First-principles data

crystal & symmetry & system & method & remark & result & lab value \\
\hline
Cr2O3 & Immm & spins 120° spiral & HSE06 hybrid DFT & - & maximum site-projected spin moment 2.418 μB; relative energy (ferromagnetic start = 0) -26.37 meV per Cr atom & Cr2O3 (R-3c): ordered moment 2.8 μB (for Cr, 4.2 K) \\
IrCoCu2Al6 & #156 & - & GGA-PBEsol & - & formation energy per atom -0.49 eV atom⁻¹ & - \\
K2HgSnSe4 & I-42m & - & r2SCAN meta-GGA & - & C13 9.33 GPa; C33 67.53 GPa; C44 9.59 GPa; ν_H 0.262; polycrystalline P-wave velocity 2.798 km/s; shear sound speed (polycrystalline) 1.590 km/s & - \\
ZnRhSi2 & #129 & +4.5% uniaxial strain along [010] & r2SCAN meta-GGA & - & electronic density of states near the Fermi level (within about 0.2 eV) 0.281 states/eV per atom; uniaxial normal stress (compression negative) 4.537 GPa & - \\
HfSnO4 & #6 & - & GW (G₀W₀@PBE) & doubtful: the cells may differ in a second way, such as a distortion that only some of them made, so their differences needn't come from the stated change & theoretical min. direct gap 3.575 eV & - \\
C3Se8 & P-1 & - & HSE06+D3 & - & theoretical energy band gap 1.95 eV & - \\
ScTa4Fe5 & #123 & - & MACE-MPA-0 (machine-learned potential) & - & V/N 14.5 Å³/atom & - \\
CoIrSb2O8 & P-1 & - & MGGAC & - & electronic density of states near the Fermi level (within about 0.4 eV) 0.396 states/eV per atom & - \\
Ta2CoIrSi2 & P-4m2 & - & HSE06 hybrid DFT & - & theoretical energy band gap 1.67 eV & - \\
Ba3Tb2O5Cl2 & #139 & - & GGA-PBEsol & - & G_H 31.19 GPa; Young's modulus (Voigt–Reuss–Hill average) 81.81 GPa; C11 128.2 GPa; C12 72.26 GPa; C13 40.29 GPa; C33 102.2 GPa & - \\
IrGe2 & Fm-3m & - & HSE06 hybrid DFT & - & theoretical energy band gap 0.00 eV & - \\
Ti2Co5NiAl4 & #139 & +1% uniaxial strain along [001] & r2SCAN meta-GGA & - & cell parameter a 4.100 Å; c 17.06 Å; calculated density 6.449 g/cc; mean distance to the closest neighbouring atom 2.484 Å; d_min(Ti–first shell) 2.484 Å; longest Ti bond length in the first coordination shell 2.508 Å & - \\
GeAs4S7 & #164 & - & DFT-LDA & - & electron effective mass 0.22 m₀ & - \\
ordered Cd0.4Hg0.6S & #160 & - & HSE06 hybrid DFT & - & theoretical energy band gap 0.95 eV & - \\
chalcopyrite CuAlSe2 & #122 & -0.5% uniaxial strain along [001] & DFT-LDA & - & theoretical energy band gap 0.87 eV & unstrained CuAlSe2 (I-42d): band gap 2.72 eV (298 K, direct) \\
Li4YSc3Te8 & #12 & - & GGA-PBEsol & - & incompressibility 48 GPa & - \\
NaWF6 & #225 & - & MS-PBEl & doubtful: the average over energy may be far from the value at the Fermi level itself, and can even change the other way & electronic density of states near the Fermi level (within about 0.2 eV) 1.854 states/eV per atom & - \\
YAlN2 & #12 & - & r2SCAN meta-GGA & - & theoretical min. direct gap 2.066 eV & - \\
SrMg3PbN4 & #8 & -3% uniaxial strain along [001] & r2SCAN meta-GGA & - & hole effective mass m_h* harmonically averaged over directions 2.087 m₀; ΔE vs. the undeformed cell 6.514 meV per atom; uniaxial normal stress (compression negative) -4.598 GPa & - \\
TaMnNi6 & #123 & - & r2SCAN meta-GGA & - & electronic density of states near the Fermi level (within about 0.2 eV) 0.552 states/eV per atom; spin polarisation near the Fermi level -33.12 %; maximum site-projected spin moment 3.858 μB; orbital magnetic moment of the most magnetic element 0.011 μB & - \\
NiMo2Si2 & #12 & - & GGA-PBEsol & - & formation energy per atom -0.42 eV atom⁻¹ & - \\
LiCdInSe3 & #8 & +3% biaxial strain in the (010) plane, other dimensions held & TASK & doubtful & hole effective mass m_h* harmonically averaged over directions 0.666 m₀ & - \\
NaFeS2 & #122 & - & GGA-PBEsol & - & theoretical min. direct gap 0.613 eV & - \\
SrBiO3 & P21/c & - & r2SCAN+D3(BJ) & - & theoretical energy band gap 0.84 eV & - \\